Computed values

compound; space group; case; theory; remark; E_form [eV]
VNi6Si; P4/mmm; neutral V-on-Ni antisite (next to 8 Ni, 2 Si and 2 V), 32-atom cell, from the pure elements; HSE; doubtful: it includes the strain energy of another functional's geometry; 0.18
CaC6; P63/mmc, hexagonal; neutral V(C), 42-atom supercell, Ca-rich conditions; r²SCAN; -; 3.57
Mg2Sc2Pd; I4/mmm; neutral Mg-on-Pd antisite, 25-atom cell, from the pure elements; GGA-PBEsol; -; 1.80
Fe3Co; P4/nmm, tetragonal; neutral V(Fe) (site 1 of 3), 32-atom supercell, Co-rich conditions; r²SCAN+rVV10; doubtful: it includes the strain energy of another functional's geometry; 2.16
Nb4Ru5Zn; P4/mmm, tetragonal; neutral V(Nb) (14-fold site), relative to the pure elements, supercell of 40 atoms; MACE-MPA-0 (machine-learned potential); -; 2.73
KSnFBr2; P21/m, monoclinic; neutral V(Br) (5-fold site), relative to the pure elements, supercell of 30 atoms; optB88-vdW; doubtful: it includes the strain energy of another functional's geometry; 3.64
CaIr4Si2; P42/mnm, tetragonal; neutral V(Ir), relative to the pure elements, supercell of 28 atoms; r²SCAN+SOC; -; 1.81
Sc2SbTe; R3m, rhombohedral; neutral Sc(Te), relative to the pure elements, supercell of 28 atoms; SevenNet-0 (machine-learned potential); -; 3.83